Computed values

hexagonal ZrO (P-62m) by LDA (VWN) => electronic density of states near the Fermi level (within about 0.2 eV) 0.058 states/eV per atom
ordered Zn0.5Cd0.5Br2 (P2221, #17) by OFR2 => harmonic mean of the directional hole effective masses 1.102 m0
Al1 Mo1 Ni1 Ti1 (F-43m, #216) by r2SCAN meta-GGA => lowest Γ-point phonon frequency excluding acoustic modes (imaginary reported as negative) 186.2 cm^-1
Pt (Fm-3m), +3% uniaxial strain along [111], other dimensions held by WC => electronic density of states near the Fermi level (within about 0.2 eV) 1.877 states/eV per atom, mean Fermi speed 4.069 10⁵ m/s, ħω_p (directional average) 8.568 eV, intraband plasma energy for polarisation parallel to the basal plane 8.782 eV, ħω_p,c 8.123 eV, directionally averaged resistivity–mean free path product 3.606 10⁻¹⁶ Ω m² [measured: unstrained Pt (Fm-3m): plasma energy = 5.1 eV, plasma energy = 6.6 eV (300 K, infrared Drude fit)]